Calculated properties

With r²SCAN+rVV10//rev-vdW-DF2, we obtain for the surface reaction of acac ligands with adsorbed HCOOH to adsorbed Hacac and HCOO on Rh(100) (Hacac: acetylacetone (enol), acac: acetylacetonate) (remark: not checked against measurements) a reaction energy (each species adsorbed separately) of -0.80 eV.

Calculations on the gas-phase protonolysis TS for Ti(OH)3F + H2O → Ti(OH)4 + HF (singlet path) with ωB97X-D3(BJ) yield a Ti-F distance (breaking bond) of 2.24 Å, a Ti-F Mayer bond order (breaking bond) of 0.39, a H-O distance (breaking bond) of 1.20 Å, a H-O Mayer bond order (breaking bond) of 0.47, a Ti-O distance (forming bond) of 1.99 Å and a Ti-O Mayer bond order (forming bond) of 0.65.

Calculations on the band of the C-H stretch of CH3 bonded to N (the higher in wavenumber of 2 such; one mode per cell) at the reacting site after the step SiMe2(NMe2)2 → SiMe2(NMe2)* + NMe2* on clean (-111) surface of HfO2 in the monoclinic phase (1.3 nm² cell) with rev-vdW-DF2 (remark: not checked against measurements; the product may have lower forms) yield an infrared intensity (per cell, field normal to the surface) of 0.5 km/mol.

With binary-encounter-Bethe (BEB) theory on G0W0 levels//ωB97X-D3(BJ), we obtain for gaseous IrH(CO)4 (name: tetracarbonylhydridoiridium) (remark: not checked against measurements) an electron-impact ionization rate coefficient (Maxwellian electrons, kT = 2 eV) of 4.7e-16 m³/s, an electron-impact ionization rate coefficient (Maxwellian electrons, kT = 3 eV) of 3.4e-15 m³/s, an electron-impact ionization rate coefficient (Maxwellian electrons, kT = 5 eV) of 2.1e-14 m³/s and an electron-impact ionization rate coefficient (Maxwellian electrons, kT = 10 eV) of 1.1e-13 m³/s.

With r²SCAN, we obtain for a Ga atom (bonded to 5 O; 2.64 Å from the defect) at an O vacancy holding two H (charge +2; as one H on metal and a hydroxyl; the missing O was bonded to 2 In and 2 Ga; nearest metals Ga at 1.9 Å, Ga at 2.4 Å, In at 2.5 Å, In at 3.0 Å and In at 3.4 Å) in amorphous In-Ga-Zn-O (In:Ga:Zn = 2:3:1) (remark: such values missed their lab check; a learned potential made the glass) a quadrupole coupling C_Q of ⁷¹Ga of 17.4 MHz and a field-gradient asymmetry η of 0.23.

Calculations on an In atom (bonded to 5 O; 3.48 Å from the defect) at an O vacancy with one H 2.8 Å away (charge -1; as H on metal; the missing O was bonded to 4 In; the metals nearest to the vacant site are In at 1.8 Å, In at 2.1 Å, In at 2.1 Å, In at 2.6 Å and In at 3.7 Å) in amorphous In2O3 with HSE06 on r²SCAN geometries (remark: such values missed their lab check, which had only other elements; a learned potential made the glass; it may ionize in a larger cell; metals trap two of the electrons, and in HSE06 such forms are almost never as stable as charge +1) yield a quadrupole coupling C_Q of ¹¹⁵In of -239 MHz.

With RPBE//rev-vdW-DF2, we obtain for the reaction Ru(chd)(CO)* → Ru(chd)* + CO* on Al/Ru-terminated RuAl(110) (chd: 1,3-cyclohexadiene) (remark: this method puts whole depositions too far uphill) a reaction energy (each species adsorbed separately) of -0.42 eV.

Calculations on an extra W atom in amorphous SiO2 of ordinary density, built by bond switching (Fermi level at mid-gap) with HSE06 on r²SCAN geometries (remark: not checked against measurements; the glass is a bond-switching model; no lower charge was tried) yield a most stable charge state of 1 e.

With r²SCAN, we obtain for an O atom (bonded to 3 In and 1 Ga; 3.28 Å from the defect) at an O vacancy with one H 2.6 Å away (charge -1; as H on metal; the missing O was bonded to 3 In; the metals nearest to the vacant site are In at 1.7 Å, In at 1.8 Å, In at 2.3 Å, In at 3.1 Å and Ga at 3.4 Å) in amorphous In-Ga-Zn-O (In:Ga:Zn = 2:1:1) (remark: not checked against measurements; a learned potential made the glass; it may ionize in a larger cell; metals trap two of the electrons, and in HSE06 such forms are almost never as stable as charge +1; without the cell's charged background, about 0.2 eV higher per unit of positive charge; with the core hole its sign may differ) an initial-state O 1s binding-energy shift (relative to its element's mean in the defect-free film) of 0.49 eV and an initial-state O 1s binding-energy shift (relative to the same atom without the defect) of -0.11 eV.

With HSE, we obtain for the Va_Be–Va_Be complex in wurtzite beryllium monoxide (in its lowest form at each charge) (remark: not checked against measurements) a change in formation energy at a hydrostatic volume change of -1.5% (charge -2, Fermi level at the valence band top) of 142 meV, a change in formation energy at a hydrostatic volume change of +1.5% (charge -2, Fermi level at the valence band top) of -158 meV, a change in formation energy at -2% biaxial strain in the (001) plane (charge -2, Fermi level at the valence band top) of 140 meV, a change in formation energy at +2% biaxial strain in the (001) plane (charge -2, Fermi level at the valence band top) of -531 meV, a change in formation energy at -1% strain under uniaxial stress along [100] in the most favourable orientation (charge -2, Fermi level at the valence band top) of 36 meV and a change in formation energy at +1% strain under uniaxial stress along [100] in the most favourable orientation (charge -2, Fermi level at the valence band top) of -104 meV.

With PBEsol on HSE06 geometries, we obtain for the Sc_Si–Va_C complex in 4H-carborundum (4H polytype, charge -2, spin 1/2, on the hexagonal site of C and the quasi-cubic site of Si, about Cs symmetry, nucleus: C with 4 Si at 1.85 to 1.90 Å, 3.58 Å from the atom with the most spin, mean of 2 alike) an isotropic ¹³C hyperfine coupling a of 8.62 MHz, an axial ¹³C hyperfine coupling b (A∥ = a + 2b) of 1.86 MHz and a net spin on the atom (in its Voronoi cell) of 0.018 electrons.

Calculations on CdTe (F-43m) at a substitutional P doping level of 4.5×10²⁰ cm⁻³ (Te-site dopant fraction x = 3.12%) (periodic array of neutral dopants, at the undoped r2SCAN+rVV10 lattice) with r²SCAN (remark: the same calculation in HSE06 missed its lab check) yield a change from spin-orbit coupling in the optical effective mass (undoped host with as many holes in rigid bands) of 8 %.

With r²SCAN molecular dynamics, we obtain for the recoil ejection of TiCl2 from the surface of TiN(100) with each replaced N exchanged for 3 Cl, 2.8 per nm², starting from the bare surface (kick along the outward normal to the group TiCl2 as a whole with ligands that it shared with its neighbours, which has 3 Ti-N and 5 Cl-Ti bonds to the surface and whose Ti lies 2.69 Å below the highest atom, 0.71 nm² cell at 0 K, one trajectory after a recoil of 11.29 eV) a force pulling the TiCl2 back (at 133.52 fs) of 0.61 eV/Å, a force pulling the TiCl2 back (at 161.01 fs) of 0.87 eV/Å, a force pulling the TiCl2 back (at 191.89 fs) of 0.75 eV/Å, a force pulling the TiCl2 back (at 227.66 fs) of 0.69 eV/Å, a force pulling the TiCl2 back (at 269.77 fs) of 0.65 eV/Å and a force pulling the TiCl2 back (at 320.02 fs) of 0.20 eV/Å.

With rev-vdW-DF2, we obtain for a 3-atom Nb cluster on bare InP(110) (lowest form found, including any reaction with the surface) (remark: the same calculation in r2SCAN+rVV10 missed its lab check; an atom lies within the surface; it reacts with the surface, and a lower structure may well be missing; the program warned about an electronic state) a binding energy per atom against free atoms (positive if bound) of 6.77 eV.

Calculations on the reaction Co(Me-amd)2(g) + 7 CH3CH(CH3)OH(g) → Co(s) + 7 CH3C(CH3)O(g) + 2 N2(g) + 8 CH4(g) (Me-amd: N,N'-dimethylacetamidinate) with RPBE//rev-vdW-DF2 (remark: this method missed its lab check, putting depositions too far uphill) yield an electronic reaction energy of -4.90 eV, a reaction free energy with each gas at 1 bar (200 °C) of -12.38 eV, a reaction free energy with each gas at 1 bar (300 °C) of -13.72 eV and a reaction free energy with each gas at 1 bar (400 °C) of -15.04 eV.

Calculations on a Ge_Hf center in hafnium zirconate (HfZrO4) [Pc] (net spin 1 μB at charge +1 and 0 μB at charge 0) with DD-r²SCAN (remark: the host also self-traps holes; from an extrapolated curve; such barriers missed their lab check, and real ones can be far lower) yield a classical capture barrier from the configuration-coordinate curves (hole capture at charge 0) of 0.01 eV and a Marcus capture barrier (hole capture at charge 0) of 0.02 eV.

With r²SCAN, we obtain for the B_Mg–B_Mg complex in magnesium monoxide (MgO) (charge +2, Ci symmetry, local vibrational mode: the highest of 8, shared by the defect's B and B) a share of the mode's kinetic energy (on one of the defect's two B) of 0.42, a share of the mode's kinetic energy (on the other of the defect's two B) of 0.30, a share of the mode's kinetic energy (on an O 1.38 Å from the defect's B, the higher in share of 2 such) of 0.12, a share of the mode's kinetic energy (on an O 1.38 Å from the defect's B, the lower in share of 2 such) of 0.09, a share of the mode's kinetic energy (on an O 1.41 Å from the defect's B) of 0.02 and an angle of the motion from a ⟨110⟩ direction (for one of the defect's two B) of 16 degrees.

Calculations on CH3CH2I on PF3-precovered Mo(110) (3.6 PF3/nm²) (1.12 nm² cell) with rev-vdW-DF2 yield a shortest bond from adsorbate I to surface Mo of 2.79 Å, a longest C-H bond length within the adsorbate of 1.11 Å, a C-C bond length within the adsorbate of 1.49 Å and a C-I bond length within the adsorbate of 2.33 Å.

With LAK on r²SCAN geometries, we obtain for an O atom (bonded to 3 Ga at 1.85 to 1.93 Å) (the lower in coupling of 2 such) in a-In-Ga-O (cation ratio In:Ga = 1:5) (defect-free, quenched sample 3) (remark: such values missed their lab check; a learned potential made the glass) a quadrupole coupling C_Q of ¹⁷O of 5.83 MHz.

With HSE, we obtain for the Cl_O–Nb_Zr complex in monoclinic zirconium(IV) oxide (charge +1, spin 1/2, on the O site with 3 Zr at a mean 2.09 Å, about C1 symmetry, nucleus: Zr with 7 O at 2.05 to 2.26 Å, 3.48 Å from the atom with the most spin) (remark: hardly checked against measurements for such a metal; the isotropic part lacks core polarization) an axial ⁹¹Zr hyperfine coupling b (A∥ = a + 2b) of -0.60 MHz.

Calculations on the ligand-exchange pathway from MoO(CH3)Cl3 + Al(CH3)3 to MoO(CH3)2Cl2 + Al(CH3)2Cl in the gas phase with transition-state theory with Eckart tunneling on PW6B95-D3(BJ)//ωB97X-D3(BJ) (remark: not checked against measurements; overstated, as the saddle lies below the reactants) yield a log10 of the rate constant in cm³ molecule⁻¹ s⁻¹ (100 °C, high-pressure limit) of -12.3, a log10 of the rate constant in cm³ molecule⁻¹ s⁻¹ (200 °C, high-pressure limit) of -13.1, a log10 of the rate constant in cm³ molecule⁻¹ s⁻¹ (300 °C, high-pressure limit) of -13.5 and a log10 of the rate constant in cm³ molecule⁻¹ s⁻¹ (400 °C, high-pressure limit) of -13.8.

Calculations on Mg-doped polar orthorhombic (Pca2_1) HfO2 with Mg on 3.12% of cation sites, compensating vacancies on 1.56% and uncompensated vacancies on 1.56% of the O sites (stress-free, one quasi-random Hf31MgO62 cell) with r²SCAN+rVV10 yield a mean Born effective charge of Mg of 2.32 e, a mean Born effective charge of Hf of 5.12 e and a mean Born effective charge of O of -2.60 e.

Calculations on a Fe_Y center in C-type yttrium sesquioxide (on the Y site with 6 O neighbours at a mean 2.28 Å, net spin 5 μB at charge 0 and 4 μB at charge -1) with DD-r²SCAN (remark: the host also self-traps holes; such values missed their lab check) yield an emission width at 0 K (hole capture at charge -1) of 0.62 eV.

Calculations on the reaction NiCl2* → NiCl* + Cl* on Si-terminated NiSi2(111) precovered with 15.6 Si per nm² (1.15 nm² cell) with RPBE//rev-vdW-DF2 (remark: an adsorbed state may be short-lived) yield a reverse activation barrier from the separately adsorbed products of 0.45 eV.

Calculations on an O atom (bonded to 3 Ga; to 1 In and 3 Ga without the defect; 2.49 Å from the defect) at an O vacancy (charge +2; the missing O was bonded to 3 Ga; nearest metals Ga at 2.2 Å, Ga at 2.6 Å, Ga at 2.6 Å, Ga at 3.1 Å and Ga at 3.2 Å) in a-In-Ga-O (cation ratio In:Ga = 1:2) with HSE06 on r²SCAN geometries (remark: such values missed their lab check; a learned potential made the glass; includes a lasting rearrangement of the glass) yield a quadrupole coupling C_Q of ¹⁷O of 4.63 MHz.

Calculations on a single Au adatom on bare rutile TiO2(110) with r²SCAN+rVV10 (remark: depends on the slab's thickness) yield a distance to the nearest O atom (at the easiest hop's saddle) of 2.32 Å, a height above the clean surface's outermost atom (at the easiest hop's saddle) of 1.03 Å, a Bader charge (at the easiest hop's saddle) of -0.01 e and a magnitude of its Hirshfeld spin moment (at the easiest hop's saddle) of 0.71 μB.

With r²SCAN+rVV10, we obtain for a loss peak (mostly the rock of CH3 bonded to N) in the infrared difference spectrum (after less before, reacting groups only, field normal to the surface, 20 cm-1 line width) of the step O-Hf(NEtMe)(OH)2* + H2O → O-Hf(OH)3* + HNEtMe (earlier: Hf(NEtMe)4 binds at O-H and loses NEtMe as HNEtMe, then H2O replaces the grafted group's NEtMe with OH, releasing HNEtMe (twice)) on SiO2(101) (α-cristobalite, 4.9 single silanols/nm²) (1.6 nm² cell) (remark: such values missed their lab check in r2SCAN+rVV10; the product may have lower forms) a harmonic wavenumber of 1243 cm-1.

With HSE, we obtain for the Hf_Al–Mg_Al complex in alpha-aluminum(III) oxide (in its lowest form at each charge) (remark: its two charges lie on unlike sites or axes; not checked against measurements) a transition level above valence band (0/-1) of 7.23 eV, a pressure coefficient of the transition level's height above the valence band (0/-1) of 13 meV/GPa and a pressure coefficient of the transition level's depth below the conduction band (0/-1) of 39 meV/GPa.

With PBEsol on HSE06 geometries, we obtain for the Cu_Zn–N_O complex in zinc monoxide (ZnO) (charge -1, spin 1/2, about C3v symmetry, nucleus: O with 4 Zn at 1.95 to 2.01 Å, 3.8 Å from the atom with the most spin, mean of 6 alike) an isotropic ¹⁷O hyperfine coupling a of 1.76 MHz, an axial ¹⁷O hyperfine coupling b (A∥ = a + 2b) of -0.17 MHz, a quadrupole coupling eQVzz/h of ¹⁷O of 0.41 MHz and a net spin on the atom (in its Voronoi cell) of -0.001 electrons.

With r²SCAN with semicore states, we obtain for a Zn atom (bonded to 4 O at 1.90 to 2.03 Å) in amorphous In-Ga-Zn oxide (In:Ga:Zn = 1:2:1) (defect-free, quenched sample 8) (remark: such values missed their lab check; a learned potential made the glass) a quadrupole coupling C_Q of ⁶⁷Zn of 30.4 MHz.

With HSE06 on r²SCAN geometries, we obtain for a Zn atom (with a share of the trapped electrons; neighbours O at 1.94, 1.95 and 2.01 Å; nearest metal In at 2.56 Å; 3.58 Å from the defect) at interstitial H (charge -1; as a hydroxyl; nearest metals Zn at 2.3 Å, Zn at 2.4 Å, Ga at 2.6 Å, Zn at 2.6 Å and In at 3.0 Å) in amorphous In-Ga-Zn-O (In:Ga:Zn = 1:3:6) (remark: such values missed their lab check; a learned potential made the glass; metals trap two of the electrons, and in HSE06 such forms are almost never as stable as charge +1; includes a lasting rearrangement of the glass) a quadrupole coupling C_Q of ⁶⁷Zn of 14.0 MHz and a field-gradient asymmetry η of 0.37.

Calculations on an O atom (bonded to 3 Ga; 3.74 Å from the defect) at interstitial H (charge +1; as a hydroxyl; nearest metals Ga at 2.3 Å, Ga at 2.4 Å, Ga at 2.7 Å, Ga at 2.9 Å and Ga at 3.1 Å) in a-Ga-Zn-O (cation ratio Ga:Zn = 5:1) with r²SCAN (remark: such values missed their lab check; a learned potential made the glass) yield a quadrupole coupling C_Q of ¹⁷O of 5.53 MHz and a field-gradient asymmetry η of 0.55.